Simulation summary

Calculations on MoZn₃N₄ [P2₁, No. 4] with GLLB-SC (remark: doubtful) yield a m_e* of 1.48 m₀. Calculations on ordered Ge₀.₃₁₂₅Si₀.₆₈₇₅ [Pm, No. 6] (-1% biaxial strain in the (001) plane) with PBE+rVV10L yield a m_e* of 0.27 m₀. Calculations on ZrSeS [P3m1] (on the lattice of SnSeS) with r²SCAN yield a m_e* of 0.67 m₀. Calculations on BaSrTi2O6 [P4mm] (+3% biaxial strain in the (001) plane, other dimensions held) with optB88-vdW yield a m_e* of 0.66 m₀. Calculations on Ga₂In₃P₄As [R3m, No. 160] with GGA-PBEsol yield a m_e* of 0.05 m₀. With GGA-PBEsol, we obtain for TaSbO₅ [P2/m, No. 10] (+1.2% biaxial strain in the (001) plane) a m_e* of 0.27 m₀. Calculations on vanadium(II) bromide [P3̄m1, No. 164] with PBE+D3(BJ) (remark: not the ground state) yield a m_e* of 1.07 m₀. With GGA-PBE, we obtain for SnCaSr [Pnma, No. 62] a m_e* of 0.21 m₀.